Simulation summary

Ag₂S(1 0 2) [P2₁2₁2₁] by DFT (r2SCAN) → surface formation energy 0.40 J m⁻²
K2Sn2O3 [R32] by hybrid DFT (HSE06) → theoretical Eg^dir 1.68 eV, theoretical band gap including spin-orbit coupling 1.56 eV
Sc₂Ge₂O₇ [Fd3̄m] by r2SCAN with spin-orbit coupling, ΔSCF scaled to measurement → E_abs(Bi³⁺, A band) 4.66 eV
Rh₅Cd₂SiB₂ [Pmc2₁] by DFT (r2SCAN) → crystallographic density Dx 9.90 g/cc, decomposition energy (negative if stable) 79 meV atom⁻¹, cohesive energy 5.05 eV per atom, D(EF) 0.37 per eV per atom
Al₃Si₃₃BC₃₆ [Cm] by DFT (r2SCAN) → bulk modulus B 222 GPa
MnTi₃O₇ [P1̄] by DFT (r2SCAN) → E_form -3.07 eV per atom
GaSi₂As [Pmn2₁] by DFT (r2SCAN) → crystallographic density Dx 3.89 g/cc, decomposition energy (negative if stable) 44 meV atom⁻¹, cohesive energy 3.94 eV per atom
KNi₂AlO₆ [R3̄] by r2SCAN+U → shear modulus of elasticity 41 GPa, Young's modulus E 105 GPa